Calculated properties

## F4SnSr (P4/nmm)
hybrid DFT (HSE06) results
calculated lowest direct bandgap: 4.64 eV

## Cr2S2Se (C2/c)
hybrid DFT (HSE06) results
calculated lowest direct bandgap: 1.18 eV

## cesium tin triiodide (CsSnI3) (Pmmm)
hybrid DFT (HSE06) results
calculated lowest direct bandgap: 1.97 eV

## KO2Sb (C2/c)
hybrid DFT (HSE06) results
calculated lowest direct bandgap: 3.06 eV
calculated fundamental gap including spin–orbit effects: 3.03 eV
density ρ: 4.10 g cm⁻³
energy above the lowest-energy combination of other phases: -34 meV atom⁻¹

## AlB2BiO6 (R-3)
hybrid DFT (HSE06) results
calculated lowest direct bandgap: 5.79 eV
density ρ: 5.77 g cm⁻³

## tritellurium dichloride (Te3Cl2) (P2/c)
hybrid DFT (HSE06) results
calculated lowest direct bandgap: 1.81 eV
experimental value: Te3Cl2 (P21/c): band gap 1.35 eV (single crystal, electrical conductivity vs temperature)

## AuMn2NaP2 (I4mm)
hybrid DFT (HSE06) results
calculated lowest direct bandgap: 1.30 eV
density ρ: 4.98 g cm⁻³

## MoO2Cl2·H2O (Pmn21)
hybrid DFT (HSE06) results
calculated lowest direct bandgap: 3.56 eV

## In2LiPS2 (P-4m2)
r2SCAN+rVV10 results
calculated lowest direct bandgap: 1.55 eV

## FO2RbSe (Pna2_1), spin polarization neglected
DFT (r2SCAN) results
calculated lowest direct bandgap: 3.42 eV

## LiCuSe (P4/nmm)
hybrid DFT (HSE06) results
calculated lowest direct bandgap: 1.76 eV
density ρ: 5.18 g cm⁻³
energy above the lowest-energy combination of other phases: -19 meV atom⁻¹

## 1T-CCl2Lu2 (P-3m1)
hybrid DFT (HSE06) results
calculated lowest direct bandgap: 1.82 eV

## As2BaS2Te2 (P-1)
r2SCANh results
calculated lowest direct bandgap: 0.75 eV
calculated fundamental gap including spin–orbit effects: 0.70 eV
density ρ: 4.45 g cm⁻³

## Ga2O6ScTl (Cm)
hybrid DFT (HSE06) results
calculated lowest direct bandgap: 3.08 eV
density ρ: 6.44 g cm⁻³
energy above the lowest-energy combination of other phases: 21 meV atom⁻¹

## mercury dichloride (HgCl2) (Pnma)
hybrid DFT (HSE06) results
calculated lowest direct bandgap: 4.17 eV
experimental value: band gap 4.4 eV

## zinc dichloride (ZnCl2) (I-42d)
hybrid DFT (HSE06) results
calculated lowest direct bandgap: 5.49 eV